{"compound": "Be1 Te4 Zn3", "space_group": "I4̄2m", "method": "r2SCAN+rVV10", "B/G": 1.90, "longitudinal wave speed cL [km/s]": 4.07, "transverse wave speed cT [km/s]": 2.26, "vm [km/s]": 2.52, "Debye temperature θD [K]": 252, "κ_min [W m⁻¹ K⁻¹]": 0.54}
{"compound": "Nd1 O3 V1", "space_group": "P1̄", "method": "r2SCAN+U", "B/G": 2.16, "longitudinal wave speed cL [km/s]": 6.65, "transverse wave speed cT [km/s]": 3.56, "vm [km/s]": 3.97, "Debye temperature θD [K]": 518, "κ_min [W m⁻¹ K⁻¹]": 1.5}
{"compound": "C₆H₆BBrO₂ (bromophenylboronic acid)", "space_group": "P1̄", "method": "r2SCAN+rVV10", "B/G": 2.15, "longitudinal wave speed cL [km/s]": 3.39, "transverse wave speed cT [km/s]": 1.81, "vm [km/s]": 2.02, "Debye temperature θD [K]": 272, "κ_min [W m⁻¹ K⁻¹]": 0.79}
{"compound": "C₅H₁₂CdCl₃N", "space_group": "Cc", "method": "r2SCAN+rVV10", "B/G": 1.84, "longitudinal wave speed cL [km/s]": 3.71, "transverse wave speed cT [km/s]": 2.08, "vm [km/s]": 2.32, "Debye temperature θD [K]": 316, "κ_min [W m⁻¹ K⁻¹]": 0.92}